[r²SCAN+D3(BJ)-ATM] RaBe2P2 [I4/mmm], (100) surface, 9.4 Å film: calculated band gap = 0.44 eV
[HSE] VMo3 [#225], Nb substitutional on vanadium, substitution level 1/8: near-Fermi-level density of states (DOS, window half-width ≈ 0.4 eV) = 0.414 states/eV per atom
[r²SCAN+SOC] ordered Cd0.5Zn0.5S [#33] (remark: doubtful: it includes the strain energy of another functional's geometry): formation energy = -0.91 eV/atom
[HSE] 6H-BaRuO3 [P63/mmc], Cl substituting for O (site 1 of 2), 1 in 18: near-Fermi-level density of states (DOS, window half-width ≈ 0.4 eV) = 0.295 states/eV per atom
[HSE06+D3] As3PSe6 [#8]: calculated band gap = 1.19 eV
[PET-MAD-S 1.6 (machine-learned potential)] La2AgZn4Ge3 [#115], neutral vacancy on the Zn sublattice (site 3 of 3), 30-site supercell, all Δμ = 0 relative to the elemental phases: formation energy E_f = 0.40 eV
[HSE] Ir3PtAl4 [P4/mmm], (110) surface, 4.1 Å film: calculated band gap = 0.00 eV
[GGA-PBEsol] KGeF2Cl [P21/m] (remark: doubtful): effective mass of electrons = 2.68 m_e
[GGA-PBEsol] Na2MgZrSe4 [#10]: harmonic mean of the directional hole effective masses = 0.397 m_e, G_VRH = 26.35 GPa, polycrystalline Young's modulus (Hill) = 65.97 GPa, Poisson's ratio (Hill) = 0.252, speed of sound (longitudinal, polycrystalline) = 4.262 km/s, transverse wave speed cT in a polycrystalline solid = 2.455 km/s
[r²SCAN] HfPt8 [#139], neutral vacancy on the Pt sublattice (next to 1 Hf and 11 Pt), in the platinum-rich limit, using a cell of 27 atoms: formation energy E_f = 1.42 eV
[DD-r²SCANH] magnesium aluminate [#63], S substitutional on O (next to 4 Al), dopant: S, 4.17%: calculated largest gap near EF = 8.023 eV, calculated energy separation between the highest filled and lowest empty states = 8.023 eV
[DFT-LDA] copper indium sulfide [#33], (010) face, film thickness 7.7 Å (remark: doubtful: it includes the strain energy of another functional's geometry): E_surf = 0.63 J/m²
[r²SCAN+D3(BJ)] ZrTi2SnS8 [#10], neutral vacancy on the S sublattice (site 3 of 4), calculated in a cell of 24 atoms: calculated energy separation between the highest filled and lowest empty states = 0.000 eV
[SevenNet-0 (machine-learned potential)] RbNbS3 [#36], (010) face, film thickness 12.2 Å: E_surf = 0.08 J/m²
[PET-OMat-S (machine-learned potential)] Ba3LaRu2O9 [#194], neutral interstitial Ru, 30-site supercell, all Δμ = 0 relative to the elemental phases: formation energy E_f = 3.51 eV
[r²SCAN] Ti6CSb [R-3], As substituting for Sb, 1 in 4: near-Fermi-level density of states (DOS, window half-width ≈ 0.4 eV) = 0.714 states/eV per atom